Simulation summary

[r2SCAN] MgAlO5P (P21/c): Mg root mean square displacement (1D RMSD) at 298 K = 0.079 Å, Al root mean square displacement (1D RMSD) at 298 K = 0.069 Å, P root mean square displacement (1D RMSD) at 298 K = 0.067 Å, O root mean square displacement (1D RMSD) at 298 K = 0.091 Å
[r2SCAN+rVV10] Na3SbSe3 (P213): Na root mean square displacement (1D RMSD) at 298 K = 0.164 Å, Sb root mean square displacement (1D RMSD) at 298 K = 0.124 Å, Se root mean square displacement (1D RMSD) at 298 K = 0.137 Å
[r2SCAN+rVV10] CuLaBaSe2S (Cmcm): Ba root mean square displacement (1D RMSD) at 298 K = 0.108 Å, La root mean square displacement (1D RMSD) at 298 K = 0.088 Å, Cu root mean square displacement (1D RMSD) at 298 K = 0.140 Å, Se root mean square displacement (1D RMSD) at 298 K = 0.097 Å, S root mean square displacement (1D RMSD) at 298 K = 0.092 Å
[r2SCAN] barium iridium oxide (Ba2IrO4) (I41/acd): Ba root mean square displacement (1D RMSD) at 298 K = 0.083 Å, Ir root mean square displacement (1D RMSD) at 298 K = 0.059 Å, O root mean square displacement (1D RMSD) at 298 K = 0.102 Å
[r2SCAN] lanthanum iron sulfide (La2Fe2S5) (Cmc21): La root mean square displacement (1D RMSD) at 298 K = 0.085 Å, Fe root mean square displacement (1D RMSD) at 298 K = 0.110 Å, S root mean square displacement (1D RMSD) at 298 K = 0.094 Å
[r2SCAN] Ag2Sc2HfS6 (P-31m): Ag root mean square displacement (1D RMSD) at 298 K = 0.193 Å, Sc root mean square displacement (1D RMSD) at 298 K = 0.092 Å, Hf root mean square displacement (1D RMSD) at 298 K = 0.094 Å, S root mean square displacement (1D RMSD) at 298 K = 0.093 Å
[r2SCAN] Er3GaS6 (Cmc21): Er root mean square displacement (1D RMSD) at 298 K = 0.086 Å, Ga root mean square displacement (1D RMSD) at 298 K = 0.089 Å, S root mean square displacement (1D RMSD) at 298 K = 0.089 Å
[r2SCAN] Na2Ge3P3 (C2/m): Na root mean square displacement (1D RMSD) at 298 K = 0.174 Å, Ge root mean square displacement (1D RMSD) at 298 K = 0.105 Å, P root mean square displacement (1D RMSD) at 298 K = 0.106 Å
[r2SCAN] barium hafnium zirconium oxide (Ba2HfZrO6) (Fm-3m): Ba root mean square displacement (1D RMSD) at 298 K = 0.083 Å, Hf root mean square displacement (1D RMSD) at 298 K = 0.053 Å, Zr root mean square displacement (1D RMSD) at 298 K = 0.055 Å, O root mean square displacement (1D RMSD) at 298 K = 0.097 Å
[r2SCAN] BeCN2 (I-42d): Be root mean square displacement (1D RMSD) at 298 K = 0.082 Å, C root mean square displacement (1D RMSD) at 298 K = 0.075 Å, N root mean square displacement (1D RMSD) at 298 K = 0.082 Å
[r2SCAN+U] Cr2P4O13 (P21/c): Cr root mean square displacement (1D RMSD) at 298 K = 0.062 Å, P root mean square displacement (1D RMSD) at 298 K = 0.064 Å, O root mean square displacement (1D RMSD) at 298 K = 0.092 Å
[r2SCAN+rVV10] Rb5CuO2Te (P4/mmm): Rb root mean square displacement (1D RMSD) at 298 K = 0.166 Å, Cu root mean square displacement (1D RMSD) at 298 K = 0.123 Å, O root mean square displacement (1D RMSD) at 298 K = 0.139 Å, Te root mean square displacement (1D RMSD) at 298 K = 0.148 Å